DFT results

| Formula | Space group | System | Theory | Remark | Result |
|---|---|---|---|---|---|
| 3C-SiC (F-43m) with Bi on 3.12% of the Si sites (1.5×10²¹ cm⁻³) | - | periodic array of neutral dopants, at the undoped r2SCAN lattice, site symmetry -43m | DFT (r2SCAN) | not checked against measurements | interatomic distance from Bi averaged over its first nearest neighbors (1NN) 2.135 Å; Bi off-center displacement 0.00 Å; average first-shell distance around the replaced atom in the undoped lattice 1.887 Å |
| low-density amorphous InGaZnO4 (5.24 g/cm³) | - | metal with a share of the trapped electrons at an O vacancy holding one H (charge -1; with two electrons trapped on metals) | HSE06 on r2SCAN geometries | such values missed their lab check, which had only other elements; a learned potential made the glass; some sites may ionize in a larger cell; some sites include a lasting rearrangement of the glass; most sites are probably less stable than at charge +1 | site-averaged magnitude of C_Q for ¹¹⁵In (23 sites with In in that position) 307 MHz; smallest absolute ¹¹⁵In quadrupole coupling constant C_Q among 23 sites where the atom is In 150 MHz; magnitude of the ¹¹⁵In NQCC C_Q, highest of 23 In-occupied sites 464 MHz; spread (1 s.d.) in the absolute value of the nuclear quadrupole coupling constant C_Q of ¹¹⁵In among 23 sites where the atom is indium 85 MHz; mean magnitude of the ¹¹⁵In quadrupolar coupling constant C_Q over the 12 sites coordinated by 3 O 323 MHz; mean magnitude of the ¹¹⁵In quadrupolar coupling constant C_Q over the 9 sites coordinated by 4 O 298 MHz |
| amorphous phase of In-Ga-Zn-O with 4:2:3 cation stoichiometry | - | O atom (bonded to 1 In, 1 Ga and 1 Zn at 1.95 to 2.07 Å), defect-free quenched configuration #6 | LAK on r2SCAN geometries | such values missed their lab check; a learned potential made the glass | C_Q(¹⁷O) 3.19 MHz |
| 0.25 ML O(hcp)/Ru(0001)-(2×2) | - | surface Ru atom (bonded to H and 9 Ru, and to C of the adsorbate; 1.2 Å below the adsorbate-free surface's top heavy atom) beside the adsorbed product of the step Ru(EtCp)2 → C14H17Ru* + H* (Ru(EtCp)2 dissociates at a C-H bond of an ethyl's CH3), 0.99 nm⁻² coverage | r2SCAN on r2SCAN+rVV10 geometries | the product may have lower forms | ground-state QTAIM charge of Ru 0.04 e; atoms-in-molecules (AIM) charge on Ru with the core vacancy present and its charge counted -0.24 e |
| P63mc ZnO containing 2.6×10²¹ cm⁻³ of F_O substitutional defects (6.25% of O sites) | - | non-SOC calculation, ordered array of neutral impurities, host at its undoped r2SCAN lattice constants | LAK on r2SCAN geometries | the same calculation in HSE06 missed its lab check | calculated shift in bandgap energy from the undoped to the doped crystal (host-like band edges) -0.178 eV |
| slab model of the orthorhombic Pca21 HfO2 (100) surface (free-standing, 6 cation layers) | - | c as the polar axis, lateral cell dimensions optimized, areas of the unrelaxed slab, no adsorbates | r2SCAN+rVV10 | not checked against measurements | polymorph energy of the bulk from which the slab was cut, measured from the monoclinic (P21/c) bulk 44.8 meV per cation |
| GaP | F-43m | Tl on Ga's site at the intrinsic stacking fault on (111), charge 0 | HSE06 on r2SCAN geometries (VASP) | not checked against measurements | E_seg at the site nearest the fault plane, negative for binding -0.037 eV |
| bixbyite In2O3 | Ia-3 | W on In's site, C2-symmetric In site, charge +3, no free-carrier scattering, 1e20 defects/cm³ | PBEsol (partly with r2SCAN force constants) + T-matrix and Boltzmann transport | the same calculation in r2SCAN missed its lab check on dopants that give free carriers; the defect's scattering is probably a little low | mean inverse phonon lifetime at 0.5 THz from defect-induced force-constant changes alone 0.087 ns⁻¹; mean inverse phonon lifetime at 1 THz from defect-induced force-constant changes alone 1.3 ns⁻¹; mean inverse phonon lifetime at 1.5 THz from defect-induced force-constant changes alone 6.2 ns⁻¹; mean inverse phonon lifetime at 2 THz from defect-induced force-constant changes alone 24 ns⁻¹; mean inverse phonon lifetime at 3 THz from defect-induced force-constant changes alone 110 ns⁻¹; mean inverse phonon lifetime at 4 THz from defect-induced force-constant changes alone 110 ns⁻¹ |
| a-SiO2 with 4.1 OH/nm² | - | reaction O-H* + (O)2Sn(NMe2)2* → (O)3Sn(NMe2)* + HNMe2 (later ligand exchange; following O-H* + Sn(NMe2)4 → O-Sn(NMe2)3* + HNMe2 and then O-H* + O-Sn(NMe2)3* → (O)2Sn(NMe2)2* + HNMe2; the grafted Sn is bonded to two O of the surface), cell cross-section 1.45 nm² parallel to the surface | r2SCAN+rVV10 | may be largely strain; one patch of a glass that a learned potential made | ΔE_ZPE of the reaction, with the products at infinite separation -0.03 eV |
| pristine Mo(110) | - | reaction Mo(CO)6 → Mo(CO)5* + CO* at a full inhibitor layer of trimethylamine (bound by NMe3 → C3H8N* + ½ H2; 3.3 per nm²), less one molecule per cell,, cell footprint 1.54 nm² | rev-vdW-DF2//r2SCAN+rVV10 | not checked against measurements; the inhibitors move aside, over an unknown barrier | adsorbed-product state energy with respect to the isolated reactants -4.44 eV |
| hydroxylated α-Al2O3(0001), with 15.3 bridging OH per nm² | - | surface O atom (bonded to 2 Al, and to Al of the adsorbate; level with the adsorbate-free surface's top heavy atom) beside the adsorbed product of the step O-AlCl2* + H2O → O-AlCl(OH)* + HCl (earlier: AlCl3 monomer binds at O-H and loses Cl as HCl), coverage 0.73 per nm² | r2SCAN on r2SCAN+rVV10 geometries | the product may have lower forms | ground-state QTAIM charge of O -1.65 e; atoms-in-molecules (AIM) charge on O with the core vacancy present and its charge counted -0.93 e |
| F-exchanged hydroxylated wurtzite ZnO(0001) (initially 5.6 bridging OH per nm², 5.5 OH per nm² converted to F) | - | simulation cell with a 1.08 nm² cross-section parallel to the surface | r2SCAN+rVV10 | from a provisional projection; the polar slab has an unscreened field | mean F-Zn ICOHP for added F bonded to 3 Zn -1.03 eV; mean fluorine–zinc bond order (ICOBI) for added fluorine bound to 3 Zn 0.13 |
| aqueous cleavage of the Si-P bond of SiH2(OH)-PH2 (a cluster model of phosphorus-doped silicon) by F⁻ | - | 3 added explicit waters, c(etchant) = 1 mol/L, along the associative path | ωB97M-V/SMD//B3LYP-D4 | this method missed its lab check | reactant-complex free energy at 25 °C, referenced to the free reactants 22.5 kJ mol⁻¹; ΔG_TS1 relative to the sum of the isolated reactants (Si–F bond making, T = 25 °C) 39.9 kJ mol⁻¹; ΔG for forming the first intermediate, an adduct, from the separate reactants at 25 °C 28.1 kJ mol⁻¹; relative free energy of TS2 at 25 °C (Si-P cleavage, separated reactants taken as zero) 41.4 kJ mol⁻¹; ΔG of the second intermediate vs. separated reactants (bond broken, new group bound to the center, 25 °C) 29.2 kJ mol⁻¹; G_rel of the 3rd TS (H transfer, T = 25 °C, zero at separated reactants) 31.6 kJ mol⁻¹ |
| SiBr4/TaSi2(10-12) (Si-terminated) | - | - | detailed balance with unit sticking on rev-vdW-DF2 | this method missed its lab check on binding energies | desorption rate constant at 200 °C, log10(k/s⁻¹) 11.7; desorption rate constant at 300 °C, log10(k/s⁻¹) 12.5; desorption rate constant at 400 °C, log10(k/s⁻¹) 13.0 |
| wz-CoO(0001) with 5.7 bridging OH nm⁻², as a model of the native oxide on cobalt | - | reaction MoCl5 → MoCl4* + Cl* at a full inhibitor layer of acetic acid (bound by AcOH + OH* → C2H3O2* + H2O; 5.7 per nm²), less one molecule per cell,, 10 Pa gas pressure, 1.40 nm² cell | transition-state theory on HSE06-D3(BJ)//r2SCAN+rVV10 | not checked against measurements; from a constrained structure, not a true saddle; in the adsorbed product the ligand only bridges to the surface; its electronic state is in doubt; other bonds change too; the rate leaves out the wait in a deeper state, so may be far too fast; the top may be a constrained point on the way into the layer; with estimated vibrations | log kb (base 10, backward reaction, s⁻¹) at 400 °C -8.6 |
| Ge (germanium) | - | Ti_Ge, global-minimum configuration found for each charge state | hybrid DFT (HSE06) | - | relaxation volume ΔV_rel of the -1 charge state, Fermi energy at the valence band edge 9.8 Å³; defect relaxation volume in charge state -1 at EF = E_CBM 1.7 Å³; biaxial strain coefficient of the defect formation energy ((001) plane, tensile positive), lowest value over all orientations, charge state -1, Fermi energy at the valence-band edge -70 meV/%; (dE_f/dε_∥)_max over orientations, (001) biaxial strain, tension positive, q = -1, EF = E_VBM -32 meV/%; lowest slope of formation energy vs. tensile strain among defect orientations, uniaxial stress along [110], charge -1, Fermi level at the valence band maximum -34 meV/%; maximum strain derivative of the defect formation energy over orientations, uniaxial tension along [110], charge state -1, Fermi level at the VBM -16 meV/% |
| interstitial O in non-crystalline In-Ga oxide of metal ratio In:Ga = 3:1 | - | peroxo species when q = 0, r(O–In) = 2.13, 2.32, 2.38 Å and, for the partner atom, r(O′–In) = 2.14, 2.15 Å | HISS | a learned potential made the glass; not checked against measurements, and a related check on crystals missed; one site in one model; includes a lasting rearrangement of the glass | charge-state transition level (0/2−) under the CBM 1.37 eV; charge-state transition level (0/2−) referenced to the VBM 1.87 eV |
| Hf3Si2 | P4/mbm | r2SCAN structure | r2SCAN + Boltzmann transport with a constant relaxation time | this method missed its lab check on Hall coefficients for a constant mean free path; a component's sign depends on the scattering that is assumed | initial slope dρ_H/dB of the ordinary Hall resistivity for B ∥ a at 295 K (negative if electron-like) -0.585 ×10⁻¹⁰ m³/C; normal Hall coefficient at 295 K in a weak magnetic field parallel to c (negative for n-type conduction) 2.45 ×10⁻¹⁰ m³/C; ordinary Hall coefficient R0 in the weak-field limit at 295 K, averaged over directions (negative for electron-like carriers) 0.427 ×10⁻¹⁰ m³/C |
| amorphous phase of In-Ga-Zn-O with 3:2:1 cation stoichiometry | - | In atom (bonded to 6 O at 2.11 to 2.34 Å), defect-free quenched configuration #1 | LAK on r2SCAN geometries | such values missed their lab check, which had only other elements; a learned potential made the glass | ¹¹⁵In quadrupolar coupling constant C_Q -74 MHz |
| amorphous Al2O3 on amorphous InGaZn4O7 | - | O atom (bonded to 2 Al at 1.78 to 1.81 Å and 1 Zn at 2.20 Å; 4.1 Å from the defect's centre; 0.6 Å into the amorphous Al2O3 from the interface) at an O vacancy with 2 N in place of 2 O beside it (charge +3; spin moment 1 μB; 1.3 Å into the amorphous Al2O3 from the interface) in a stack | r2SCAN ΔSCF on HSE06 geometries | atoms' shifts narrowly missed their lab check; one small model of the interface; the mean of any spin-split line; includes a wider rearrangement of the stack; atoms move off their sites; includes this model's interface dipole | O 1s chemical shift from the average binding energy in the bulk-like region of the amorphous InGaZn4O7 in the absence of the defect 0.97 eV |
| lithium- and hafnium-codoped wurtzite AlN, with 8.33% and 16.7% of cation sites occupied, respectively | - | no applied stress, one SQS realization with cell contents Al36Hf8Li4N48, uniformly poled (one domain) | DFT (LDA) | not checked against measurements | e33 2.62 C/m2; e31 -0.68 C/m2; e15 -0.41 C/m2; e31,f piezoelectric coefficient of a substrate-clamped film -2.20 C/m2 |
| MoC | P-6m2 | H trapped at a vacancy of C | PBEsol on rescaled r2SCAN geometries | not checked against measurements | base-10 logarithm of the number of vacancies per host atom needed to bind half of the hydrogen atoms at 100 °C -10.6; base-10 logarithm of the number of vacancies per host atom needed to bind half of the hydrogen atoms at 400 °C -6.1; base-10 logarithm of the number of vacancies per host atom needed to bind half of the hydrogen atoms at 800 °C -4.1 |
| As_2O≡Ga• centre near the interface of Al2O3 on Ga-terminated GaAs(001) | - | 0.8 Å into the GaAs from interface 1, the upper cation-terminated (001) face of GaAs against Al2O3, total charge 0, reaction: Ga-H + HF → Ga-F + H2 | HISS | one path at one site in one model; the start was held apart, and is no minimum; not checked against measurements | energy of the initial state with respect to a lone neutral passivated site and a free HF molecule 0.79 eV |
| 1T-PtSe2 monolayer, free-standing, with one top-side Se point vacancy and one Bi atom | - | - | r2SCAN+rVV10 | not checked against measurements; may not be converged | Eb(top→bottom) through the sheet, referenced to the landing site 3.34 eV; through-sheet diffusion barrier from below, starting at the landing site 1.28 eV |
| reaction Co(EtCp)2* → Co(EtCp)* + (EtCp)* on Al/Co-terminated CoAl(110) | - | - | rev-vdW-DF2 | DFT didn't follow the whole path | breaking Co-C bond distance at the TS 2.04 Å; ν‡ (magnitude of the imaginary frequency, fixed slab) 30 cm-1; net QTAIM charge on the adsorbate in the transition state -0.44 e; zero-point energy contribution to the forward activation barrier -0.09 eV |
| gaseous Ir(NH3)⁻ | - | triplet, in loosely held pieces, anion of: ammineiridium | PBE0-D3(BJ)//ωB97X-D3(BJ) | the singlet is spin-contaminated, so the true gap is probably about twice this | singlet–triplet electronic energy gap (ES − ET) 0.45 eV |
| homogeneous gas-phase silylation step YCl3 + SiH4 → Y(SiH3)Cl2 + HCl | - | - | PW6B95-D3(BJ)//ωB97X-D3(BJ) | not checked against measurements; the saddle lies below the separated products | Δ‡H at 298 K (singlet PES, referenced to separated reactants) 157.4 kJ mol⁻¹ |
| bare W(110) surface | - | S atom (in CH3O2S; bonded to 2 O and C, and to W of the surface) of reacted MeSO3H (split into CH3O2S (on W) and OH (on W)), 0.88 nm⁻² coverage | RPBE ΔSCF on r2SCAN+rVV10 geometries | not checked against measurements; other products may be lower | core-level S 2p3/2 binding-energy shift (relative to S bonded to 3 O and C in gaseous MeSO3H, after adding the adsorbate-free surface's work function) -3.51 eV |
| the aqueous equilibrium [Hg(NH3)3(H2O)2]²⁺ + NH3 ⇌ [Hg(NH3)4]²⁺ + 2 H2O | - | - | ωB97M-V/SMD//B3LYP-D4 with 12 explicit outer waters | this method missed its lab check; the method's mean absolute error on like measurements is 1.8 log units | log K for binding at 25 °C 2.2; ΔrG° at 25 °C -12.3 kJ mol⁻¹ |
| planar-constrained hexagonal h-GaN with 16.7% of the cations replaced by B | - | epitaxial constraint: wurtzite-phase (0001), biaxial strain -3%, single quasirandom configuration, Ga40B8N48 | DFT (LDA) | not checked against measurements | energy difference from the wurtzite film, E − E_film(wurtzite) 488.5 meV per formula unit |
| Pt (platinum) | Fm-3m | - | RPBE on rescaled PBEsol geometries | not checked against measurements | bulk ballistic G/A along [110] (T = 300 K) 2.01 ×10¹⁵ S/m² |
| hexagonal lanthanum(III) oxide | P-3m1 | (v_O–N_O) defect complex, global-minimum configuration found for each charge state | hybrid DFT (HSE06) | not checked against measurements | hydrostatic strain-induced shift in formation energy for charge state q = +1 at ΔV/V = -1.5%, with EF at the valence band maximum 44 meV; hydrostatic strain-induced shift in formation energy for charge state q = +1 at ΔV/V = +1.5%, with EF at the valence band maximum -51 meV; strain-induced shift in formation energy under -2% in-plane biaxial strain on (001), q = +1, EF = E_VBM -12 meV; strain-induced shift in formation energy under +2% in-plane biaxial strain on (001), q = +1, EF = E_VBM 38 meV; change in defect formation energy at -1% strain under uniaxial stress along [100] for charge state +1, most favorable orientation, Fermi level at the VBM 25 meV; change in defect formation energy at +1% strain under uniaxial stress along [100] for charge state +1, most favorable orientation, Fermi level at the VBM 3 meV |